DFT results

At the DFT-r2SCAN level, PtPdTe2Se2 (Pm) (P = 1.5 GPa) shows an electronic density of states near the Fermi level (within about 0.2 eV) of 0.387 states/eV per atom.